Experimentally, SbSI (phase not stated) has a formation enthalpy of -25.4 kcal/mol (vapour pressure measurement). At the WC level, orthorhombic SbSI (No. 62) (remark: doubtful: it includes the strain energy of another functional's geometry) shows an energy of formation of -0.45 eV per atom.
According to DFT-r2SCAN, monoclinic ordered PbS₀.₅Te₀.₅ (No. 6) (remark: doubtful: it includes the strain energy of another functional's geometry) has an energy of formation of -0.54 eV per atom.
According to AM05, orthorhombic ZrTaSi₂ (No. 31) (remark: doubtful: it includes the strain energy of another functional's geometry) has an energy of formation of -0.77 eV per atom.
According to PBE+D3(BJ), trigonal ordered ZnSe₀.₂₅S₀.₂₅Te₀.₅ (No. 156) (1/1 superlattice) has an energy of formation of -0.51 eV per atom.
According to vdW-DF-C09, an atomically thin sheet of MoSSe has an energy of formation of -0.82 eV per atom.
According to MACE-MPA-0 (machine-learned potential), hexagonal Ni₃N (No. 182) has an energy of formation of 0.00 eV per atom.
According to DFT-PBE, monoclinic ordered CdS₀.₅Te₀.₂₅Se₀.₂₅ (No. 6) (1/1 superlattice) (remark: doubtful: it includes the strain energy of another functional's geometry) has an energy of formation of -0.55 eV per atom.
At the SevenNet-l3i5 (machine-learned potential) level, hexagonal ZrWN₂ (No. 187) (2/2 superlattice) shows an energy of formation of -0.73 eV per atom.
In the lab, PdBr2 (P21/c) shows a formation enthalpy of -104.2 kJ/mol (298 K). At the DFT (LDA) level, monoclinic PdBr₂ (No. 15) shows an energy of formation of -0.56 eV per atom.
At the MACE-MPA-0+D3(BJ) (machine-learned potential) level, an atomically thin sheet of ordered In₀.₅Ga₀.₅S₀.₅Se₀.₅ shows an energy of formation of -0.50 eV per atom.
According to DFT (LDA), a sheet of WSSe has an energy of formation of -0.77 eV per atom.
According to DFT-PBE, orthorhombic Mo₂Ni₂Cu₂AlIr (No. 47) (1/1 superlattice) has an energy of formation of 0.04 eV per atom.
According to MACE-MPA-0 (machine-learned potential), orthorhombic Al₃PAs₂ (No. 44) has an energy of formation of -0.54 eV per atom.
According to AM05, monoclinic Zr₂TaTiSi₄ (No. 6) (1/1 superlattice) (remark: doubtful: it includes the strain energy of another functional's geometry) has an energy of formation of -0.87 eV per atom.
At the DFT-PBE level, tetragonal BaSrTiRuO₆ (No. 99) (1/1 superlattice) shows an energy of formation of -2.46 eV per atom.
According to DFT-PBEsol, GaAlAs2 (Cm) has an energy of formation of -0.37 eV per atom.